crystal  symmetry  case  method  result
Ge3O8Zn2  P4_332, cubic  1s core orbital of oxygen, reference: IrO2, in space group 136  r²SCAN  EB referred to the valence-band maximum (VBM) 528.65 eV; core-electron binding energy shift (ΔCEBE) -1.35 eV; initial-state core-level shift -3.23 eV; core-hole screening contribution to the binding energy shift 1.88 eV
Y2Ru2O7  Fd-3m  Y 3d core level, reference: yttrium, in space group 194  r²SCAN  EB referred to the valence-band maximum (VBM) 156.73 eV; core-electron binding energy shift (ΔCEBE) 0.93 eV; initial-state core-level shift -1.10 eV; core-hole screening contribution to the binding energy shift 2.03 eV
2H-BaNiO3  -  1s core orbital of oxygen  r2SCAN+U  EB referred to the valence-band maximum (VBM) 527.79 eV
CdSe8Zn7  F-43m, cubic  3d core orbital of selenium, reference: 2H-NbSe2, in space group 194  r²SCAN  EB referred to the valence-band maximum (VBM) 53.41 eV; core-electron binding energy shift (ΔCEBE) 0.31 eV; initial-state core-level shift -0.45 eV; core-hole screening contribution to the binding energy shift 0.76 eV
Ga3AlN4  Cm  Al 2p3/2 core level  HSE  EB referred to the valence-band maximum (VBM) 71.25 eV
Fe2P2O7  P-1  P 2p3/2 core level  r2SCAN+U  EB referred to the valence-band maximum (VBM) 134.86 eV
Ga2S4Te  I4/m, tetragonal  3d core orbital of tellurium, reference: NiTe2, in space group 164  r²SCAN  EB referred to the valence-band maximum (VBM) 573.34 eV; core-electron binding energy shift (ΔCEBE) 0.72 eV; initial-state core-level shift -0.43 eV; core-hole screening contribution to the binding energy shift 1.16 eV
C2N4Si  Pn-3m, cubic  1s core orbital of nitrogen, reference: TiN, in space group 225  r²SCAN  EB referred to the valence-band maximum (VBM) 397.49 eV; core-electron binding energy shift (ΔCEBE) 0.32 eV; initial-state core-level shift -2.39 eV; core-hole screening contribution to the binding energy shift 2.71 eV